Calculated properties

Na₂Ba₆Nb₂O₉(PO₄)₂ in P3̄m1 by HSE → magnetization M 0.00 μB per atom
SrSeO₃ (strontium selenite) in Pnma by r²SCAN → magnetization M 0.00 μB per atom